DFT results

At the PBEsol+DMFT level, Sr₂RuZnO₆ (I4/m) shows a maximum PM-phase persistent d-shell moment of 1.448 μB and a maximum instantaneous local moment of a d shell of 2.110 μB.
At the PBEsol+DMFT level, K2VI3F (Immm) shows a maximum PM-phase persistent d-shell moment of 2.989 μB and a maximum instantaneous local moment of a d shell of 3.043 μB.